[PBEsol] Br3Cl3RbScZn (P1, No. 1) (remark: doubtful): hole effective mass (harmonic mean over directions) = 2.014 m_e